Mo12Hf3PbK10O48 (space group R-3, #148) was studied in r2SCAN meta-GGA, where its formation energy equals -2.40 eV/atom.
Within r2SCAN meta-GGA, the La-Pt-Ga-Al compound La2Pt4GaAl3 (space group P-4m2, #115) is found to have a formation energy of -1.17 eV/atom.
Within r2SCAN meta-GGA, La6NiRu2 (space group C2/m) is found to have a formation energy of -0.24 eV/atom.
Within r2SCAN meta-GGA, Ag14AuAl (space group Amm2) is found to have a formation energy of -0.03 eV/atom.
Eu2Cr2O7 (space group C2/m) was studied in r2SCAN+U, where its formation energy equals -2.58 eV/atom.
barium indium iridium oxide (Ba4InIrO8) (space group Cmmm, #65) was studied in r2SCAN meta-GGA, where its formation energy equals -2.33 eV/atom.
cesium rhenium fluoride (CsReF8) (space group P4/nmm, #129) was studied in r2SCAN meta-GGA, where its formation energy equals -2.49 eV/atom.
Within r2SCAN meta-GGA, PdYTeO6 (space group P-31c, #163) is found to have a formation energy of -1.73 eV/atom.